transition-state theory on PBEsol predicts that a lone Ru adatom on stepped Rh(111) at the B step (triangular microfacet) (remark: the same calculation in r2SCAN+rVV10 missed its lab check on barriers; the adatom is metastable, as it's lower once it enters or rearranges the surface; functionals disagree on its spin) has an intralayer hop rate per path on the terrace, 25 °C of 1.5e+08 s⁻¹, an intralayer hop rate per path on the terrace, 100 °C of 1.1e+09 s⁻¹, an intralayer hop rate per path on the terrace, 250 °C of 1e+10 s⁻¹ and an intralayer hop rate per path on the terrace, 400 °C of 3.5e+10 s⁻¹.
transition-state theory on PBEsol with r2SCAN+rVV10's prefactor predicts that a single Ru adatom at a close-packed step on the Cu(100) surface (remark: the same calculation in r2SCAN+rVV10 missed its lab check on barriers; the adatom is metastable, as it's lower once it enters or rearranges the surface) has an intralayer hop rate per path on the terrace, 25 °C of 0.00071 s⁻¹, an intralayer hop rate per path on the terrace, 100 °C of 1.0 s⁻¹, an intralayer hop rate per path on the terrace, 250 °C of 4100 s⁻¹ and an intralayer hop rate per path on the terrace, 400 °C of 410000 s⁻¹.
transition-state theory on PBEsol with r2SCAN+rVV10's prefactor predicts that a single Ir adatom at a B-type step on Ir(111) with Ti in every other edge site (remark: the same calculation in r2SCAN+rVV10 missed its lab check on barriers; the adatom is metastable, as it's lower once it enters or rearranges the surface; the added element's arrangement is assumed) has an intralayer hop rate per path on the terrace, 25 °C of 220000 s⁻¹, an intralayer hop rate per path on the terrace, 100 °C of 5.9e+06 s⁻¹, an intralayer hop rate per path on the terrace, 250 °C of 2.4e+08 s⁻¹ and an intralayer hop rate per path on the terrace, 400 °C of 1.9e+09 s⁻¹.